DFT results

BEEF-vdW predicts that the (010) surface of W2Mo2Co (Cm) (9.4 Å film) has a net moment of 0.26 μB per atom. GGA-PBEsol gives the (101) surface plane of HfVAu$_{4}$ (P4/mmm, tetragonal) (12.8 Å slab) a net moment of 0.34 μB per atom. MS-B86bl gives IrCo2Ni2Al5 (P4mm) a net moment of 0.14 μB per atom. HSE06 predicts that FeBiSbF$_{8}$ (Cm, monoclinic) has a net moment of 0.36 μB per atom.